disilicon dinitride oxide (Si2N2O) (space group No. 36), Ni atom occupying a Si lattice site, charge 0, spin 2, about C1 symmetry, nucleus: N with 2 Si at 1.69 Å and 1 Ni at 1.85 Å, 1.85 Å from the atom with the most spin / r2SCAN on HSE06 geometries (remark: in a test radical the isotropic part was over 25% off the all-electron value) / ¹⁴N Fermi contact hyperfine constant 11.7 MHz / nitrogen-14 anisotropic hyperfine parameter (A∥ − a)/2 -2.17 MHz
wurtzite aluminum nitride (space group No. 186), Mg atom occupying an Al lattice site complexed with a B atom occupying an Al lattice site, charge 0, spin 1/2, about Cs symmetry, nucleus: N with 3 Al at 1.89 to 1.90 Å, with the most spin / DFT-HSE06 / ¹⁴N Fermi contact hyperfine constant 25.0 MHz / nitrogen-14 anisotropic hyperfine parameter (A∥ − a)/2 37.2 MHz / ¹⁴N NQCC 5.79 MHz / asymmetry of the EFG tensor 0.04 / net unpaired spin inside the atomic Voronoi polyhedron 0.823 electrons / PAW-sphere s spin population of the atom 0.019 electrons
h-boron nitride (space group No. 194), B vacancy defect complexed with N on the B site, at the measured lattice, charge +1, spin 1, about C2v symmetry, nucleus: N with 1 N at 1.36 Å and 2 B at 1.44 to 1.45 Å, 1.36 Å from the atom with the most spin, mean of 2 alike / r2SCAN on HSE06 geometries (remark: in a test radical the isotropic part was over 25% off the all-electron value) / ¹⁴N Fermi contact hyperfine constant 0.65 MHz / nitrogen-14 anisotropic hyperfine parameter (A∥ − a)/2 2.64 MHz
alpha-gallium nitride, Li atom occupying a Ga lattice site complexed with an As atom occupying a N lattice site, charge +1, spin 1/2, about C1 symmetry, nucleus: N with 1 Li at 1.89 Å and 3 Ga at 1.90 to 1.93 Å, 2.75 Å from the atom with the most spin / PBEsol on HSE06 geometries (remark: a lower, rearranged state exists) / ¹⁴N Fermi contact hyperfine constant 19.3 MHz / nitrogen-14 anisotropic hyperfine parameter (A∥ − a)/2 7.03 MHz / ¹⁴N NQCC -1.11 MHz / net unpaired spin inside the atomic Voronoi polyhedron 0.146 electrons
beta-Si3N4 (space group P63/m), Al on Si's site next to Si on N's site, charge +1, spin 1/2, on the N site with 3 Si at a mean 1.73 Å, about C1 symmetry, nucleus: N with 2 Si at 1.68 to 1.71 Å and 1 Al at 1.79 Å, 2.67 Å from the atom with the most spin / DFT-HSE06 (remark: this charge is never the stable one) / ¹⁴N Fermi contact hyperfine constant 26.3 MHz / nitrogen-14 anisotropic hyperfine parameter (A∥ − a)/2 5.14 MHz / net unpaired spin inside the atomic Voronoi polyhedron 0.099 electrons / PAW-sphere s spin population of the atom 0.010 electrons / l = 1 component of the spin population in the atom's PAW sphere 0.065 electrons